DFT results

Ru2Al3 in I4/mmm, V substituting for Ru, 1 in 10
functional: HSE03
density of states within about 0.4 eV of the Fermi energy: 0.206 states/eV per atom
spin polarization near the Fermi level: -5.39 %
total spin moment per cell: 1.429 μ_B
largest single-site spin moment (m_max): 1.496 μ_B

scandium telluride ScTe3, 2D slab
functional: mBEEF
density of states within about 0.4 eV of the Fermi energy: 0.243 states/eV per atom

rhombohedral Se2TeY4 in R-3m, rhombohedral, substitutional phosphorus on the selenium site, 25% P
functional: PBEsol
density of states within about 0.4 eV of the Fermi energy: 0.623 states/eV per atom

CaRu6P4 in P-6m2, neutral Ru vacancy (11-fold site), 33-atom cell
functional: BEEF-vdW
density of states within about 0.4 eV of the Fermi energy: 0.614 states/eV per atom